Compound & Space group & Case & Theory & Distance between the Ni-Ni neighbours that the load stretches most (at 0% shear strain) [Å] & Distance between the Ni-Ni neighbours that the load stretches most (at 1.4% shear strain) [Å] & Distance between the Ni-Ni neighbours that the load stretches most (at 3.5% shear strain) [Å] & Distance between the Ni-Ni neighbours that the load stretches most (at 7% shear strain) [Å] & Distance between the Ni-Ni neighbours that the load stretches most (at 10.5% shear strain) [Å] & Distance between the Ni-Ni neighbours that the load stretches most (at 12.2% shear strain) [Å] \\
\hline
Ni & Fm-3m & in shear on (111) along [1-10], other stresses relaxed & PBEsol & 2.450 & 2.463 & 2.485 & 2.526 & 2.574 & 2.601 \\